Calculated properties

Formula  Space group  System  Functional  Cell volume per atom [A^3/atom]
Ti2InN  P63/mmc  -  r²SCAN  14.4
Hf2ZrSe4Te2  P-3m1  +1% biaxial strain in the (0001) plane  rev-vdW-DF2  27.1
YSiGe  P63/mmc  -  r2SCAN+SOC  20.4
Sr2UPbO6  Fm-3m  -  r²SCAN  17.4
xenon  Fm-3m  at p = 4.5 GPa  r2SCAN+D3(BJ)  41.2
In3AlP3As  Cm  -1.2% biaxial strain in the (010) plane  CHGNet 0.3.0+D3(BJ) (machine-learned potential)  24.2
CaBiAsO6  P312  -  HSE06  13.1
Sr2SiPtO6  I4/m  -  SevenNet-l3i5+D3(BJ) (machine-learned potential)  11.3